DFT results

SrBe2As2 in #164 | r2SCAN | bulk modulus 70 GPa
(01-12)-oriented LiCaYMg3N4 surface in #156 | r2SCAN+rVV10 (remark: may be polar) | surface energy 1.28 J/m²
Zn4In3Ge4Te12 in #156 | r2SCAN+rVV10 | density 6.18 g/cm³ | energy above competing phases 82 meV/atom | cohesive energy 2.90 eV/atom | states at Fermi level 0.16 per eV per atom
Ta3NbGeC3S in #12 | r2SCAN | volume 13.4 Å³ per atom
Th2SiTe2 in R-3m | r2SCAN+rVV10 | volume 34.4 Å³ per atom
NaRh6In5 in #12 | r2SCAN | energy of formation -0.43 eV per atom
ThRu2Si in #63 | r2SCAN+rVV10 | energy of formation -0.73 eV per atom
Ca5Mn4FeO10 in C2/m | r2SCAN+U | density 4.34 g/cm³ | energy above competing phases 30 meV/atom
Rb3NaSrCl6 in #167 | r2SCAN+rVV10 | bulk modulus 18 GPa
ZrTi2Co3 in P4/mmm | r2SCAN | energy of formation -0.36 eV per atom
CuZn10GaS12 in #143 | r2SCANh | density 4.17 g/cm³
NaLiBe3O4 in #12, point defect V_O× | r2SCAN | change of the net moment by a vacancy 0.00 μB
spinel MgCo2O4 | r2SCAN+U | density 5.18 g/cm³ | energy above competing phases -17 meV/atom
(104)-oriented LiCaAlN2 surface in #14 | r2SCAN | surface energy 1.01 J/m²
Ba16CuAl6TaSb8S40 in #8 | HSEsol | computed band gap with spin-orbit coupling 1.69 eV | density 4.20 g/cm³ | energy above competing phases 33 meV/atom
Mn4Ir7Ge6 in #229 | r2SCAN | density 12.79 g/cm³ | energy above competing phases 41 meV/atom | cohesive energy 5.41 eV/atom | states at Fermi level 0.32 per eV per atom
(105)-oriented V7Ir surface in #139 | r2SCAN | surface energy 3.21 J/m²
zircon-type LaVO4, point defect v_O× | r2SCAN | change of the net moment by a vacancy 0.00 μB
BiSn13PTe13 in #146 | HSEsol | energy of formation -0.24 eV per atom
HfPtGe in #186 | HSE06 | computed least direct gap 0.95 eV | computed band gap with spin-orbit coupling 0.63 eV
NaLi2Sc4Mo5Co2 in #123 | r2SCAN | volume 18.8 Å³ per atom
Ba9Nb7F53 in #1 | r2SCAN | bulk modulus 40 GPa
LiBiSeI2 in #158 | r2SCAN+D4 | volume 34.8 Å³ per atom
Hf3Zr9O4 in #155 | r2SCAN | energy of formation -1.50 eV per atom